When W on Zr's site in monoclinic ZrO2 [P21/c] (charge +1, spin 1/2, about C1 symmetry, nucleus: Zr with 7 O at 2.04 to 2.27 Å, 3.33 Å from the atom with the most spin) is calculated with HSE06 hybrid DFT, the Voronoi atomic spin population ρ is 0.001 electrons, the local s-channel spin population (PAW-sphere projection) is 0.001 electrons and the d-projected spin magnetization within the atom's PAW sphere is 0.001 electrons.
When a nearest-neighbor N_O–Zr_Hf pair in monoclinic hafnium oxide (charge 0, spin 1/2, on the O site with 3 Hf at a mean 2.08 Å, about C1 symmetry, nucleus: O with 3 Hf at 2.05 to 2.13 Å, 2.79 Å from the atom with the most spin) is calculated with r²SCAN on HSE06 geometries (remark: this charge is never the stable one), the Voronoi atomic spin population ρ is 0.032 electrons.
When the Mo_i defect in 4H-silicon carbide (4H polytype, charge +2, spin 1, about Cs symmetry, nucleus: C with 4 Si at 1.85 to 1.89 Å, 4.02 Å from the atom with the most spin, mean of 2 alike) is calculated with r²SCAN on HSE06 geometries (remark: the ground state is unsure), the Voronoi atomic spin population ρ is 0.018 electrons.
When a nearest-neighbor Ge_Al–Si_Al pair in α-alumina [R-3c] (charge +1, spin 1/2, about C1 symmetry, nucleus: Si with 6 O at 1.73 to 1.88 Å, part of the defect, 3.69 Å from the atom with the most spin) is calculated with r²SCAN on HSE06 geometries (remark: this charge is never the stable one), the Voronoi atomic spin population ρ is 0.004 electrons.